Computed values

According to PBEsol, randomly placed Pd atoms on Ru sites in Ru (space group P63/mmc) (12.0 per 100 lattice sites) has a typical nearest-neighbour Pd–Pd separation of 2.68 Å, a typical nearest-neighbor distance from Pd to Ru of 2.64 Å and a typical nearest-neighbour Ru–Ru separation of 2.60 Å.